Simulation summary

Within ωB97M-V/C-PCM//B3LYP-D4, the aqueous oxidation of the Si-H bond of Si(SiH3)(PH2)(OH)-H (a cluster model of silicon with phosphorus) by H2O2 (microsolvated by 3 additional H2O, c(etchant) = 1 mol/L, oxidation in multiple steps) (remark: this method missed its lab check) is found to have a Gibbs free energy of activation ΔG‡ at 25 °C for the greatest climb from the reactants or any previously reached minimum of 125.6 kJ mol⁻¹ and a common logarithm of the transition-state theory (TST) rate per bond per second in 1 molar etchant at 25 °C of -9.2.